SnSi6C (space group P3m1, trigonal), at 5 GPa by GFN1-xTB (tight binding) -> density of electronic states g(E) within roughly 0.2 eV on either side of the Fermi level 0.514 states/eV per atom